{"compound": "gas-phase ion-pair formation e⁻ + GaMe(OMe)2 → GaMe(OMe)⁺ + OCH3⁻ + e⁻", "method": "PBE0-D3(BJ)//ωB97X-D3(BJ)", "remark": "not checked against measurements", "0 K thermochemical threshold energy [eV]": 8.85}